DFT results

At the r2SCAN with HSE06 band edges level, interstitial Mn in HfO2 (Pca21) (remark: a lower state may be missing; less sure for a partly filled d or f shell; the host's gap may be too narrow) shows a (3+/2+) defect level above the top of the valence band of 2.56 eV, a (3+/2+) defect level below the bottom of the conduction band of 3.52 eV, a (2+/+) defect level above the top of the valence band of 3.54 eV and a (2+/+) defect level below the bottom of the conduction band of 2.54 eV.